Task: estimate the DD-PBE0 on r²SCAN geometries result for In interstitial in carbon-doped oxide (SiCOH) with CH3:Si = 2:3 (Fermi level in the centre of the gap) (remark: not checked against measurements; the glass is a bond-switching model).
Answer: most stable charge state 1 e

Task: estimate the HSE06-D3(BJ)//r²SCAN+rVV10 result for the reaction SiH2* → SiH* + H* (decomposition of an adsorbed fragment; the group's H moves to a surface Si atom that is bonded to its site) bridging neighbouring atoms of two dimers in one row (Si and Si) on otherwise clean Si(001)-2×1, strained by −1.5% in its plane (2.29 nm² cell) (remark: not checked against measurements).
Answer: reaction energy (to the product, at the best site found) -0.35 eV

Q: What does r²SCAN molecular dynamics give for the recoil ejection of Si from the surface of bare Si0.5Ge0.5(100), with buckled dimers (p(2×2)) (kick 50° from the outward normal at a random open azimuth to the Si atom, which has 3 Si-Ge bonds to the surface and lies 0.88 Å below the highest atom, 1.22 nm² cell at 0 K, one trajectory after a recoil of 7.029 eV)?
A: The magnetic moment within the Si's atomic spheres (at 12.16 fs) is 0.00 μB, the magnetic moment within the Si's atomic spheres (at 22.95 fs) is 0.10 μB, the magnetic moment within the Si's atomic spheres (at 34.53 fs) is 0.12 μB, the magnetic moment within the Si's atomic spheres (at 47.98 fs) is 0.26 μB, the magnetic moment within the Si's atomic spheres (at 64.67 fs) is 0.47 μB and the magnetic moment within the Si's atomic spheres (at 87.41 fs) is 0.53 μB.

Task: estimate the rev-vdW-DF2 result for CH2NC(CH3)NC* + O* → CHNC(CH3)NC* + OH* on Ru(10-15) (remark: this method missed its lab check).
Answer: activation barrier from the separately adsorbed reactants 1.69 eV

Q: What does PBEsol on r²SCAN+rVV10 geometries give for a substrate-free HfO2 film 6 cation layers thick, cut parallel to the (110) plane of the tetragonal P42/nmc crystal (2 adsorbed NH3 per face per 26 Å² surface unit cell, indices based on a 3.6 × 3.6 × 5.2 Å unit cell) (remark: not checked against measurements; the film left that phase as it relaxed, and what it became depends on the search; the phase may yet survive in DFT; sensitive to the arrangement of H)?
A: The magnitude of the difference between its faces' vacuum levels is 0.00 eV.

Q: What does rev-vdW-DF2 give for SiI2N(C(CH3)(NCH(CH3)2))(CH(CH3)2) adsorbed on Ni-terminated δ-Ni2Si(100) (axes b < a < c)?
A: The shortest bond from adsorbate N to surface Ni is 1.99 Å, the shortest bond from adsorbate Si to surface Ni is 2.16 Å, the shortest bond from adsorbate Si to surface Si is 2.88 Å, the shortest bond from adsorbate I to surface Ni is 2.60 Å, the longest C-C bond length within the adsorbate is 1.53 Å and the longest C-N bond length within the adsorbate is 1.51 Å.

Task: estimate the DFT-PBEsol result for the 4-formula-unit perovskite SrTiO3 cell containing 1 Y and 1 Nb in place of Ti atoms (most stable configuration found, fully relaxed, P1 symmetry, pseudocubic a ≤ b ≤ c) (remark: the same calculation in PBEsol on the r2SCAN+rVV10 structure missed its lab check).
Answer: optical permittivity along a 5.03, optical permittivity along b 5.04 and optical permittivity along c 5.04

Q: What does r²SCAN+rVV10 give for a shorted KNbO3-based FeCAP (P4mm phase, (001) orientation) with V(001) electrodes (17 cation layers, NbO2-terminated, bcc V strained to match the film, abrupt interfaces, single domain) (remark: not checked against measurements; the electrode is strained by up to 5.8%; sensitive to spin; carriers spilled into the film in r2SCAN+rVV10, so barriers and fields reflect a pinned band edge, not the interface)?
A: The out-of-plane electric field in the film (negative if it opposes the polarization) is -2.3 MV/cm.

Q: What does LAK on r²SCAN geometries give for an O atom (bonded to 2 Ga and 1 Zn; 2.81 Å from the defect) at an O vacancy holding one H (charge +1; as H on metal; the missing O was bonded to 1 In and 3 Ga; nearest metals Ga at 2.0 Å, Ga at 2.3 Å, Ga at 2.4 Å, In at 2.5 Å and Ga at 3.7 Å) in am-InGaZnO4 (remark: such values missed their lab check; a learned potential made the glass)?
A: The quadrupole coupling C_Q of ¹⁷O is 5.01 MHz.

Q: What does rev-vdW-DF2 give for atomic O adsorbed on Si-terminated CoSi2(111) precovered with 16.1 Si per nm² (slab cell with a surface area of 1.12 nm²) (remark: this method missed its lab check on clean surfaces)?
A: The formation energy (against H2O(g) and H2(g)) is -0.29 eV and the change in adsorption energy from the clean surface (positive if weaker) is -0.16 eV.

Task: estimate the r²SCAN on HSE06 geometries result for P on Si's site in β-Si3N4 (P63/m) (charge 0, spin 1/2, about C1 symmetry, nucleus: N with 1 P at 1.69 Å and 2 Si at 1.74 to 1.75 Å, 1.69 Å from the atom with the most spin) (remark: this charge is never the stable one; in a test radical the isotropic part was over 25% off the all-electron value).
Answer: isotropic ¹⁴N hyperfine coupling a 25.0 MHz and axial ¹⁴N hyperfine coupling b (A∥ = a + 2b) 2.81 MHz

Q: What does r²SCAN + a Boltzmann size-effect model give for AlTi2N MAX phase ((10-10) single crystal, in-plane transport perpendicular to [-12-10], fully diffuse surface scattering (p = 0)) (remark: not checked against measurements; its bulk resistivity comes from a calculation that missed its lab check)?
A: The square-wire resistivity at 295 K (5 nm wide) is 40.7 μΩ cm, the square-wire resistivity at 295 K (10 nm wide) is 33.1 μΩ cm and the square-wire resistivity at 295 K (20 nm wide) is 28.7 μΩ cm.

Q: What does a collision-limit estimate on CCSD(T)//PBE0-D3(BJ) give for the gas-phase reaction MoCl5(py) → MoCl5 + pyridine (py: pyridine) (remark: not checked against measurements)?
A: The log10 of an upper bound on the high-pressure rate constant in s⁻¹ (200 °C) is 6.2, the log10 of an upper bound on the high-pressure rate constant in s⁻¹ (300 °C) is 8.4 and the log10 of an upper bound on the high-pressure rate constant in s⁻¹ (400 °C) is 9.9.

Task: estimate the transition-state theory on ωB97M-V//r²SCAN+rVV10 result for the reaction [C2H3O2]* + Hf(OtBu)4 → OtBu* + [C2H3O2]Hf(OtBu)3 (Hf(OtBu)4 = tetrakis(tert-butoxo)hafnium) at a full inhibitor layer of acetic acid (bound by AcOH + OH* → C2H3O2* + H2O; 3.4 per nm²) on amorphous SiO2 with 4.1 OH per nm² (1.45 nm² cell, gas at 10 Pa) (remark: not checked against measurements; an unconfirmed saddle; one patch of a glass that a learned potential made; the slab has a lower form; with estimated vibrations).
Answer: log10 of the rate constant of the reaction from the adsorbed state in s⁻¹ (250 °C) 3.1

Q: What does DFT-PBEsol give for wz-AlN:Li,Ti with 4.17% Li and 8.33% Ti as percentages of all cation sites (0 GPa, Al42Ti4Li2N48 quasirandom supercell, single configuration, one polar domain) (remark: not checked against measurements)?
A: The elastic constant C11 is 340 GPa, the elastic constant C12 is 132 GPa, the elastic constant C13 is 113 GPa, the elastic constant C33 is 297 GPa and the elastic constant C44 is 102 GPa.

Q: What does a collision-limit estimate on r²SCAN-D4//PBE0-D3(BJ) give for the gas-phase reaction In(CH2tBu)Cl2 → InCl2 + CH2tBu (remark: not checked against measurements)?
A: The log10 of an upper bound on the high-pressure rate constant in s⁻¹ (200 °C) is -5.5, the log10 of an upper bound on the high-pressure rate constant in s⁻¹ (300 °C) is -1.0 and the log10 of an upper bound on the high-pressure rate constant in s⁻¹ (400 °C) is 2.2.

Q: What does scalar-relativistic Hartree-Fock give for the Be + Cr system (two neutral atoms in free space) (lowest state identified, spin-unrestricted SCF) (remark: unlike r2SCAN's)?
A: The net number of unpaired spins (0.125 Å apart) is 2, the net number of unpaired spins (0.15 Å apart) is 2, the net number of unpaired spins (0.2 Å apart) is 2, the net number of unpaired spins (0.25 Å apart) is 2, the net number of unpaired spins (0.3 Å apart) is 2 and the net number of unpaired spins (0.4 Å apart) is 2.

Q: What does optB88-vdW//rev-vdW-DF2 give for the reaction Ni(acac)2* → Ni(CH3C(O)CHC(CH2)O)(acac)* + H* on Si-terminated NiSi2(111) (acac: acetylacetonate) (remark: this method puts whole depositions too far uphill)?
A: The reaction energy (each species adsorbed separately) is -1.07 eV.

Q: What does DFT-PBEsol give for a freestanding 1.27-nm-thick (100)-oriented thin film of AlCo (Pm-3m) (9 atomic planes, both outermost planes Al, [010] transport at 300 K) (remark: not checked against measurements)?
A: The ballistic conductance per width (Fermi level shifted by -0.2 eV) is 9.74 G₀/nm, the ballistic conductance per width (Fermi level shifted by -0.1 eV) is 9.55 G₀/nm, the ballistic conductance per width (Fermi level shifted by +0.1 eV) is 12.3 G₀/nm and the ballistic conductance per width (Fermi level shifted by +0.2 eV) is 14.8 G₀/nm.

Task: estimate the r²SCAN+rVV10 with PBEsol's Born charges and ε∞ result for TiCdO3 (Pna21) (remark: this method missed its lab check; the cell is polar, so this may be a frozen ferroelectric's response).
Answer: static permittivity (at 0 K) 167

Task: estimate the LAK on r²SCAN geometries result for a Ga atom (bonded to 4 O at 1.84 to 1.86 Å) in amorphous InGaZnO_x (In/Ga/Zn molar ratio 1/3/2) (quenched structure 2, no defects) (remark: such values missed their lab check; a learned potential made the glass).
Answer: quadrupole coupling C_Q of ⁷¹Ga 13.4 MHz

Task: estimate the DFT-r2SCAN result for Al3Ti (I4/mmm).
Answer: energy of formation -0.4 eV per atom
In the lab, Al3Ti (DO22, I4/mmm) shows a formation enthalpy of -146.4 kJ/mol (298 K).

Q: What does PBEsol on rescaled r²SCAN geometries give for a free-standing 0.66 nm thick (100) film of Ta (Im-3m) (4 atomic layers) (remark: not checked against measurements)?
A: The excess energy over the bulk crystal (0 K) is 1.018 eV/atom and the excess energy per nominal surface area (0 K) is 3.03 J/m².

Q: What does optB88-vdW//r²SCAN+rVV10 give for the reaction C4H10O3P* + H2 → BuPO3H2 + H* at a full inhibitor layer of butylphosphonic acid (bound by BuPO3H2 + OH* → PC4H10O3* + H2O; 5.4 per nm²) on a-Al2O3 (7.2 OH/nm²) (in-plane cell area 1.11 nm²) (remark: r2SCAN+rVV10 missed its lab check on layers' densities and losses; one patch of a glass that a learned potential made; other bonds change too; the reference surface relaxed to a lower form; the slab has a lower form)?
A: The reaction energy (from the separated reactants to the separated products) is 2.76 eV and the desorption energy of the gaseous product is 1.21 eV.

Q: What does transition-state theory on r²SCAN+rVV10 give for the reaction Ru(tmm)(CO)3 → Ru(tmm)(CO)2* + CO* (Ru(tmm)(CO)3 = tricarbonyl(trimethylenemethane)ruthenium) at a full inhibitor layer of 3-hexyne (bound by hexyne → C6H9* + ½ H2; 3.4 per nm²) on bare (0001) face of cobalt (1.47 nm² slab cell, gas phase at 10 Pa) (remark: not checked against measurements; from a constrained structure, not a true saddle; the top may be a constrained point on the way into the layer; with estimated vibrations)?
A: The log10 of the net rate per site in s⁻¹, ignoring competing reactions (150 °C) is -25.8, the log10 of the net rate per site in s⁻¹, ignoring competing reactions (250 °C) is -21.4 and the log10 of the net rate per site in s⁻¹, ignoring competing reactions (350 °C) is -18.3.

Task: estimate the PBE0-D3(BJ)//ωB97X-D3(BJ) result for the gas-phase DEA channel AlH(CH=CH2) + e⁻ → C2H3⁻ + AlH (remark: not checked against measurements).
Answer: thermochemical threshold energy at 0 K 1.89 eV

Q: What does ωB97M-V//ωB97X-D3(BJ) give for the gas-phase dissociation Mo(MeCp)(CO)2(NO)⁻ → Mo(CO)2(NO)⁻ + MeCp (remark: not checked against measurements)?
A: The dissociation energy at 0 K is 4.33 eV.

Q: What does ωB97M-V//ωB97X-D3(BJ) give for the gas-phase reaction Ni(OAc)2⁻ → Ni(OAc) + OAc⁻ (remark: not checked against measurements)?
A: The dissociation energy at 0 K is 2.59 eV.

Q: What does r²SCAN-D4//ωB97X-D3(BJ) give for gaseous GaMe2F (name: fluorodimethylgallium) (remark: this method's mean absolute error is over its lab check's limit)?
A: The vertical ionization energy is 9.92 eV.

Task: estimate the ωB97M-V//ωB97X-D3(BJ) result for the reaction ZrF(NH2)(g) + e⁻ → ZrF⁺(g) + NH2⁻(g) + e⁻ (remark: not checked against measurements; a ground state's spin is unsure).
Answer: thermochemical threshold energy at 0 K 10.29 eV

Q: What does rev-vdW-DF2 on r²SCAN+rVV10 geometries give for single Ca atom on freestanding pristine monolayer WS2 in the 1H phase (remark: the same calculation in r2SCAN+rVV10 missed its lab check)?
A: The binding energy (at its deepest site, against the free atom, positive if bound) is 0.86 eV and the energy relative to the free atom (at the transition state for passing through) is 6.36 eV.

Task: estimate the DFT-HSE06 result for interstitial hydrogen near the interface between amorphous Al2O3 and the underlying amorphous InGaZn4O7 (3.9 Å inside a-Al2O3 from interface 1, coordinated by 1 O (q = +1) or 2 Al (q = -1)) (remark: one site in one model).
Answer: net spin moment (charge state -1) 0.00 μB, length of the H atom's shortest bond, to Al (charge state -1) 1.693 Å and intrinsic atomic orbital (IAO) charge of the H atom (charge state -1) -0.27 e